| Compound | Space group | Case | Functional | Remark | Result |
|---|---|---|---|---|---|
| Ru substituting for Cu at the coincidence interface of Al-terminated θ-CuAl2(001) with Ta-terminated WC-type TaN(0001) | - | substituting on the most open Cu site, one solute atom per 1.08 nm², matched at 3:15 surface cells, rotated by 15°, TaN strained by 0.1% and -3.7% | r2SCAN | not checked against measurements; an idealized interface, with no sites tried inside the TaN | segregation energy E_seg (zero: solute substituting in bulk CuAl2, negative: bound) -0.45 eV |
| the reaction BHF* → BH* + F* on Ir(100) | - | - | RPBE//rev-vdW-DF2 | - | activation barrier relative to the adsorbed reactant 0.85 eV |
| wurtzite AlN with Si on 6.25% of the cation sites and compensating vacancies on 2.08% of the cation sites | - | (0001) film at 0% biaxial strain, one quasi-random Al44Si3N48 cell, lowest unconstrained path found for polarization reversal in 48 formula units | r2SCAN+rVV10 | not checked against measurements | energy barrier to polarisation reversal, ΔEb 71.5 meV per formula unit |
| GaSb (F-43m) with 6.25% of the Ga atoms replaced by Be (1.1×10²¹ cm⁻³) | - | periodic doping, neutral charge state, lattice vectors held at pristine r2SCAN+rVV10 values, SOC off | LAK on r2SCAN geometries | not checked against measurements | number of free holes contributed by each dopant atom 1 |
| orthorhombic HfO2 | Pca2_1 | indium-on-hafnium substitution, charge -2, spin 1/2, about C1 symmetry, nucleus: In with 5 O at 2.15 to 2.41 Å, part of the defect and with the most spin | DD-PBE0 on HSE06 geometries | this charge is never the stable one; the electron may be partly the host's own; the isotropic part lacks core polarization | ¹¹⁵In isotropic hyperfine constant 12570 MHz; ¹¹⁵In dipolar hyperfine coupling T (A∥ = A_iso + 2T) 20.6 MHz |
| tetragonal Os2Al3 | I4/mmm | suspended (101)-oriented film, 0.36 nm in thickness,, [010] transport at 300 K, 6-atomic-layer slab with two Al-terminated surfaces, each cleaved 0.59 Å above the underlying Al layer | RPBE on rescaled r2SCAN geometries | not checked against measurements | Sharvin conductance per unit width with EF shifted by -0.2 eV 1.69 G₀/nm; Sharvin conductance per unit width with EF shifted by -0.1 eV 2.52 G₀/nm; Sharvin conductance per unit width with EF shifted by +0.1 eV 2.20 G₀/nm; Sharvin conductance per unit width with EF shifted by +0.2 eV 1.48 G₀/nm |
| gaseous TiF4(thf) | - | name: tetrafluoro(tetrahydrofuran)titanium | binary-encounter-Bethe (BEB) theory on G0W0 levels//ωB97X-D3(BJ) | not checked against measurements | rate coefficient for ionization by electron impact (Maxwell–Boltzmann distribution, k_BT_e = 2 eV) 1.2e-16 m³/s; rate coefficient for ionization by electron impact (Maxwell–Boltzmann distribution, k_BT_e = 3 eV) 1.6e-15 m³/s; rate coefficient for ionization by electron impact (Maxwell–Boltzmann distribution, k_BT_e = 5 eV) 1.5e-14 m³/s; rate coefficient for ionization by electron impact (Maxwell–Boltzmann distribution, k_BT_e = 10 eV) 1e-13 m³/s |
| the reaction Ti(CH3)Cl3* → TiCl3* + CH3* on Al-terminated Al3Ti(110) precovered with 17.1 H per nm² | - | 1.4 nm² cell | rev-vdW-DF2 | this method missed its lab check on clean surfaces' barriers; the saddle has no imaginary mode on a rigid slab; the layer rearranges into a higher form than its reference, and a lower one may exist; the search may have missed a lower arrangement of the layer; any barrier to entering the layer is left out | ETS relative to the gas-phase reactant -0.80 eV |
| sellaite (MgF2) | - | platinum interstitial | r2SCAN | the spin is unsure; a lower state may be missing | on-site magnetic moment of Pt in the +3 charge state, integrated over the PAW sphere 0.72 Bohr magnetons; on-site magnetic moment of Pt in the +1 charge state, integrated over the PAW sphere 0.80 Bohr magnetons |
| amorphous In-Ga-Zn oxide (In:Ga:Zn = 3:2:1) | - | O atom (bonded to 3 In and 1 Zn at 1.99 to 2.20 Å), defect-free, quenched sample 5 | LAK on r2SCAN geometries | such values missed their lab check; a learned potential made the glass | nuclear quadrupole coupling constant C_Q of ¹⁷O -1.67 MHz |
| wurtzite AlN | P6_3mc | complex formed by an aluminum-site vacancy and a gallium-on-aluminum substitution, charge 0, spin 3/2, about Cs symmetry, nucleus: N with 3 Al at 1.86 to 1.88 Å, with the most spin, mean of 2 alike | r2SCAN on HSE06 geometries | - | ¹⁴N nuclear quadrupole coupling constant 4.55 MHz; net unpaired spin inside the atomic Voronoi polyhedron 0.687 electrons |
| amorphous InGaZnO_x (In/Ga/Zn molar ratio 4/2/3) | - | O atom (neighbours Ga at 1.83 Å (which has 3 O), In at 2.11 Å (6 O), In at 2.14 Å (4 O); 2.7 Å from the defect) at an O vacancy with one H 3.5 Å away (charge 0; as H on metal; the missing O was bonded to 1 In, 1 Ga and 2 Zn; the metals nearest to the vacant site are In at 1.7 Å, In at 2.2 Å, In at 2.3 Å, Zn at 2.9 Å and Ga at 3.4 Å) | HSE06 on r2SCAN geometries | a learned potential made the glass; this form is never the stable one in HSE06 | s-projected atomic spin population (PAW sphere) 0.004 electrons; p-projected spin density integrated over the atomic PAW sphere 0.036 electrons |
| second transition state in the aqueous oxidation of the Si-Si bond of SiHF2-SiH3 (a cluster model of silicon) by H2O2 with HCl | - | 3 further explicit waters, etchant at 1 mol/L, its parts already together, multistep oxidation; at this point: 2 Si-O bonds form, Si-Si breaks, O-O breaks and H transfer | B3LYP-D4/C-PCM | - | Si-Si bond distance (bond to the leaving group) 2.426 Å; unsigned wavenumber of the imaginary mode 451 cm^-1; r(Si–O, forming) 2.862 Å; bond angle between the attacking and departing groups 106 deg |
| a-SiO2-coated a-InGaZnO4 (model structure 2) | - | Si atom (bonded to 1 H at 1.48 Å and 3 O at 1.62 to 1.64 Å; bonded to the added H; 0.8 Å into the amorphous SiO2 from the interface) at an O vacancy with added H (charge +1; 0.1 Å into the amorphous SiO2 from the interface) in a stack | PBEsol ΔSCF on HSE06 geometries | atoms' shifts narrowly missed their lab check; one small model of the interface; includes a wider rearrangement of the stack; the frozen core made Si's shifts 12% too large in test molecules | Si 2p core-level shift relative to the same atom in the defect-free structure -0.11 eV; Si 2p chemical shift due to initial-state effects, relative to the same atom in the defect-free system -0.11 eV; final-state component of the Si 2p CLS vs. the same atom in the defect-free cell 0.00 eV |
| wurtzite GaN | P6_3mc | complex formed by a nitrogen-site vacancy and a scandium-on-gallium substitution, lowest-energy configuration for each charge state | DD-r2SCAN | the spin is unsure; not checked against measurements | relaxation volume at charge -1, Fermi level at the top of the valence band 3.5 Å^3; relaxation volume for q = -1, EF at the CBM -2.5 Å^3; change in formation energy per unit tensile biaxial strain in the (001) plane for charge state -1 with the Fermi level at the valence band maximum -23 meV/%; strain sensitivity of the defect formation energy under [100] uniaxial tensile stress, signed minimum over orientations (q = -1, Fermi level at VBM) -40 meV/%; strain coefficient of the formation energy (tension positive) for uniaxial loading along [100] with free lateral relaxation, most positive over orientations, charge -1, Fermi level at EV 8 meV/% |
| amorphous oxide of In and Ga in the atomic ratio 3:1 | - | O atom (neighbours In at 2.17 Å (which has 5 O), In at 2.19 Å (5 O), In at 2.26 Å (4 O), In at 2.32 Å (5 O); 2.41 Å from the defect) at an O vacancy (charge 0; the missing O was bonded to 3 In; nearest metals In at 1.6 Å, In at 1.8 Å, In at 2.3 Å, Ga at 3.6 Å and In at 3.8 Å), broadened by 1 eV, energy scale aligned to the experimental peak of ZnO | r2SCAN with half a core hole | not checked against measurements; a learned potential made the glass | O K-edge XANES peak height (absolute cross section, peak 1 of 5) 1.39 Mb; σ_peak (O K-edge, 2nd of 5 peaks) 0.93 Mb; σ_abs at the 3rd of 5 O K-edge peaks 0.80 Mb; photoabsorption cross-section σ at O K-edge peak 4 of 5 0.44 Mb; photoabsorption cross-section σ at O K-edge peak 5 of 5 0.42 Mb |
| C diffusion along the Σ19 (116)[1-10] symmetric tilt grain boundary in bcc Mo | - | - | RPBE | the same calculation in r2SCAN missed its lab check | activation energy for diffusion along [1-10] (including any defect formation energy) 0.95 eV; activation energy for diffusion along [33-1] (including any defect formation energy) 3.11 eV; minimum activation energy over directions, referenced to bulk diffusion -0.29 eV; activation energy of the triple product sδD_gb minus that of bulk diffusion (easiest direction) -2.54 eV |
| diamond cubic Si | Fd-3m | S on Si's site next to interstitial Ni, charge +1, spin 1/2, about C1 symmetry, nucleus: Si with 4 Si at 2.34 to 2.35 Å, 5.23 Å from the atom with the most spin | DD-PBE0 on HSE06 geometries | - | net unpaired spin inside the atomic Voronoi polyhedron 0.016 electrons |
| free sheet of graphene | - | one impact of a neutral 15 eV Ar atom, normal impact on a slab at 0 K, aimed 0.1 Å off center in the widest gap between top atoms, with top C atoms 1.32 and 1.36 Å off the incident axis, signed depth from the topmost host atom, negative outward | r2SCAN molecular dynamics | one trajectory, not a mean | potential energy gained by the system at time 105.2 fs 5.89 eV |
| antipolar orthorhombic Hf0.5Zr0.5O2 (space group Pbca) in which lanthanum substitutes for 6.25% of the cations and hydrogen for 3.12% of the anions | - | zero stress, one Hf15Zr15La2O62H2 special quasirandom structure (SQS) | r2SCAN+rVV10 | - | volume per cation 33.86 Å^3 |
| TaN | P-6m2 | cleavage on the (10-11) plane, WC-type structure, cut between atomic planes 1.59 Å apart, with Ta outermost on one side and N on the other | r2SCAN | r2SCAN probably overstates the clean faces' magnetism | largest magnetic moment on any atom after rigid separation by 1.05 Å 0.25 Bohr magnetons; largest magnetic moment on any atom after rigid separation by 1.4 Å 0.45 Bohr magnetons; largest magnetic moment on any atom after rigid separation by 1.9 Å 0.46 Bohr magnetons; largest magnetic moment on any atom after rigid separation by 2.6 Å 0.42 Bohr magnetons; largest magnetic moment on any atom after rigid separation by 3.6 Å 0.41 Bohr magnetons; largest magnetic moment on any atom after complete rigid separation 0.40 Bohr magnetons |
| gas-phase ligand exchange SiH2(CH3)(N(CH3)2) + AlH3 → SiH3N(CH3)2 + AlH2(CH3) | - | - | r2SCAN-D4//ωB97X-D3(BJ) | not checked against measurements | Δ‡H at 298 K (singlet PES, referenced to separated reactants) 37.1 kJ/mol |
| amorphous organosilicate dielectric (SiCOH) with a CH2 bridge fraction of 0.25 (model composition Si32C16O48H32) | - | reaction Si-O + H2S → Si-SH + H-O of one molecule with one Si-O bond, for one representative 1.62 Å Si–O bond, attacked Si coordinated by 4 O, leaving O by 2 Si, Si–O–Si angle 136° | r2SCAN+rVV10 | the glass is a bond-switching model; leaves out any barrier to the bond's final parting | ZPE of the transition state minus that of the free gas and the empty glass 0.11 eV |
| heavily doped InSb (F-43m) with 3.12% substitution of In by Be ([Be] = 4.5×10²⁰ cm⁻³) | - | periodic doping, neutral charge state, lattice vectors held at pristine r2SCAN+rVV10 values, SOC off | r2SCAN | the same calculation in HSE06 missed its lab check | shift of the absorption edge to higher energy 0.429 eV; hole effective mass from the plasma frequency 0.384 m0; intraband plasma frequency 1.27 eV |
| MgO | Fm-3m | F on O's site next to interstitial H, charge +1, spin 1/2, about C3v symmetry, nucleus: Mg with 1 H at 1.90 Å and 5 O at 1.99 to 2.16 Å, 1.9 Å from the atom with the most spin, mean of 3 alike | HSE06 | this charge is never the stable one | ²⁵Mg NQCC 4.50 MHz; electric field gradient asymmetry parameter 0.18; net unpaired spin inside the atomic Voronoi polyhedron 0.005 electrons; p-projected spin magnetization within the atom's PAW sphere 0.002 electrons; d-orbital spin population in the atom's PAW sphere 0.003 electrons |
| zircon-type HfSiO4 | - | complex formed by a hafnium-site vacancy and a fluorine-on-oxygen substitution, charge 0, spin 1/2, about C1 symmetry, nucleus: O with 1 Si at 1.61 Å and 2 Hf at 2.13 to 2.27 Å, 2.73 Å from the atom with the most spin | HSE06 | this charge is never the stable one | isotropic ¹⁷O HFCC -1.65 MHz; ¹⁷O dipolar hyperfine coupling T (A∥ = a_iso + 2T) -4.66 MHz; net unpaired spin inside the atomic Voronoi polyhedron 0.023 electrons; p-projected spin magnetization within the atom's PAW sphere 0.022 electrons |
| gas-phase ion-pair formation e⁻ + Ir(iPr-amd)(C2H4) → Ir(iPr-amd)⁻ (rearranged) + C2H4⁺ + e⁻ | - | iPr-amd: N,N'-diisopropylacetamidinato | PBE0-D3(BJ)//ωB97X-D3(BJ) | not checked against measurements; includes a large, rough spin-orbit shift; a ground state's spin is unsure | thermodynamic threshold energy at 0 K 12.18 eV |
| OH-terminated amorphous InGaZnO4 (6.9 OH nm⁻²) | - | Si atom (in a molecule with no bond to the surface; bonded to 3 H and N) of intact adsorbed SiH3(NiPr2), adsorbate coverage of 0.86 per nm² | HSE06 ΔSCF on r2SCAN+rVV10 geometries | not checked against measurements; one small patch, and a learned potential made the glass; the surface is metastable, as it has a lower form | chemical shift of the silicon 2p3/2 binding energy relative to silicon bound to 3 H and N in SiH3(NiPr2) vapour -0.67 eV |
| bare TiSi2 (001) substrate (C54 phase) | - | Ga atom (bonded to Si of the surface) of reacted GaCl3 (split into Ga (on Si) and 3 × Cl (on Ti)), adsorbate coverage of 0.64 per nm² | r2SCAN ΔSCF on r2SCAN+rVV10 geometries | its lab check passed, but had no case like this; the thin slab distorts; the surface is metastable, as it has a lower form; its calibration, in a metal, may not carry over; other products may be lower | Ga 2p3/2 core-level binding energy relative to EF (calibrated against one experimental peak) 1117.16 eV |
| gaseous Lu(C10H10F7O2)3(bipy) (C10H10F7O2 has SMILES CC(C)(C)C(=O)C=C([O-])C(F)(F)C(F)(F)C(F)(F)F) | - | from the crystal with space group P21/c, Z = 4 per primitive cell, hypothetical packing taken from the Dy analogue | rev-vdW-DF2 | - | dipole moment magnitude 8.70 D; mean Lu-O bond length 2.256 Å; mean Lu-N bond length 2.483 Å |
| As-terminated In0.5Ga0.5As(001)/Al2O3 heterostructure | - | As atom (bonded to 1 Al at 2.47 Å, 1 Ga at 2.53 Å, 1 As at 2.54 Å and 1 In at 2.73 Å; 2.5 Å from the defect's centre; 1.3 Å into the In0.5Ga0.5As from the interface) at an As dangling bond (backed by one Al, one Ga and one In) (charge +1; 1.1 Å into the In0.5Ga0.5As from the interface) in a stack | HSE06 ΔSCF | atoms' shifts narrowly missed their lab check; one small model of the interface; the alloy is an ordered stand-in | As 3d core-level shift relative to the same atom in the defect-free structure 1.16 eV |
| heavily doped GaSb (F-43m) with 1.56% substitution of Sb by Ge ([Ge] = 2.7×10²⁰ cm⁻³) | - | periodic doping, neutral charge state, lattice vectors held at pristine r2SCAN+rVV10 values, SOC off | r2SCAN | not checked against measurements | zone-folding-corrected Fermi velocity ratio vF(doped)/vF(undoped band) 0.99; spectral weight retained by the unfolded band at EF 99 %; Ge character of the band at the Fermi surface 1.3 %; projection of the pristine host band onto the atom the dopant replaces, at the Fermi surface 1.2 % |